Simulation summary

SCAN predicts that magnesium orthogermanate (space group I-42d, tetragonal) ((001) biaxial strain, ε = -3%) has a theoretical Eg (direct) of 3.973 eV. When Mg2GeO4 (spinel, Fd-3m) is measured, the optical gap is 5.1 eV (film, spectroscopic ellipsometry).

r²SCAN+D3(BJ) gives calcium disulfide (space group Pa-3, cubic) a ΔHf of -1.64 eV/atom.

HISS predicts that Ti2AlO (space group P6_3/mmc, hexagonal) has a theoretical band gap of 0.00 eV.

r2SCAN predicts that CrCo2Ge (space group P4/mmm, tetragonal) (external pressure of 2 GPa) has a D(E) averaged from about 0.2 eV below to about 0.2 eV above EF of 0.397 states/eV per atom, a mean magnitude of the group velocity on the Fermi surface of 3.068 10⁵ m/s, a near-EF spin polarization of 90.13 % and a largest single-site spin moment (m_max) of 2.158 μ_B.